* Ca₃Al₂P₄ (C2/c): r²SCAN+rVV10 Eb (hydrogenic donor) 68.8 meV, hydrogenic donor radius 6.7 Å, ε_static (point-charge screening) 15.8
* (1 0 0) NaZnAs surface (P4/nmm): r²SCAN (remark: on (100), next to As and Zn) r²SCAN barrier height Eb for dissociative chemisorption of gaseous H₂ 0.871 eV, r2SCAN H₂* dissociation barrier 0.94 eV, TS energy for H₂ bond scission calculated with the r2SCAN meta-GGA 0.87 eV
* Mg₂RhSi₂ (C2/m): r²SCAN cell volume per atom 17 Å^3/atom
* (0 0 1) Ti₃Ir₃Al₂ surface (P4/mmm): r²SCAN (remark: perhaps lowered by a distortion) E_surf 1.9 J/m2
* Hf₃GeO₈ (I4̄2m): HSE06 formation energy from the elements -3.1 eV atom⁻¹
* Ga15MoSe40 (P1): r²SCAN+rVV10 calculated band gap 0.4 eV
* AgAlSeS (Cc): HSE06 calculated band gap 2.7 eV
* HgAlI₄ (P1̄): r²SCAN+rVV10 cell volume per atom 39 Å^3/atom